DFT results

When an O atom (bonded to 1 In, 2 Ga and 1 Zn; 2.80 Å from the defect) at an O vacancy holding two H (charge +2; as one H on metal and a hydroxyl; the missing O was bonded to 1 In, 1 Ga and 1 Zn; nearest metals In at 2.0 Å, Ga at 2.0 Å, Zn at 2.5 Å, Zn at 2.9 Å and Ga at 2.9 Å) in amorphous phase of InGaZnO₄ (3 K/ps quench) is calculated with LAK on r2SCAN geometries (remark: such values missed their lab check; a learned potential made the glass), the ¹⁷O C_Q is -4.42 MHz.